Formula; Case; Functional; Remark; N 1s binding energy minus that of nitrogen substituting for oxygen in charge state -1 [eV]
rhombohedral perovskite LaAlO3; N at the O position paired with N at the O position, charge 0, atom: N with 1 N at 1.67 Å, 1 Al at 1.86 Å and 4 La at 2.35 to 3.25 Å, part of the defect; PBEsol ΔSCF on r2SCAN geometries; such values missed their lab check; 1.98